Task: estimate the PET-MAD-S 1.6 (machine-learned potential) result for Hf3Zr4C2N5 (I4mm) (+0.8% equibiaxial strain in (001)).
Answer: volume 12 Å^3/atom